First-principles data

RbKMgH4 in I4mm, #107, neutral vacant magnesium site, 63-atom supercell | PBEsol | computed widest gap near the Fermi level 3.088 eV | computed gap between filled and empty levels 0.000 eV
LaTi2Rh2 in I4/mmm, #139, neutral vacant titanium site, 25-atom supercell | r2SCAN | mean outward shift of the defect site's first shell of neighbours 0.146 Å | largest shift of a host atom 0.149 Å
Li2RaGeTeSe3 in Cm | HSE06 | energy of mixing from Li2RaGeSe4 and Li2RaGeTe4 in the I-42m structure 10.43 meV/atom
LaYZnAl in F-43m | TPSS | density of states within about 0.4 eV of the Fermi level 0.771 states/eV per atom
TiNbGaC in P-6m2, Si substituting for C, 12.5% Si | N12 | density of states within about 0.4 eV of the Fermi level 0.389 states/eV per atom
Fe5Ga3 in Cmmm, #65 | PBEsol | density of states within about 0.4 eV of the Fermi level 0.866 states/eV per atom | spin polarisation near the Fermi level -55.77 % | largest spin moment on one atom 2.069 μB
Ti2TaRu4Al in R3m, #160, niobium-for-tantalum substitution, 1 of 4 replaced | HSE06 | substitution energy 0.38 eV
CoCu5Al in R3m, #160 | PBEsol (remark: without LO-TO splitting) | highest zone-center phonon 314 cm⁻¹